Computed values

We ran PET-OMat-S (machine-learned potential) on InBiSb₂Ga₂Te₉ (space group Cm) (remark: doubtful: it includes the strain energy of another functional's geometry) and found that its energy of mixing from Bi2Sb2Ga2Te9 and In2Sb2Ga2Te9 in the C2/m structure is 17.49 meV/atom.
We ran WC on HfPtGe (space group Pnma) (remark: doubtful: it includes the strain energy of another functional's geometry) and found that its energy of formation is -0.92 eV per atom.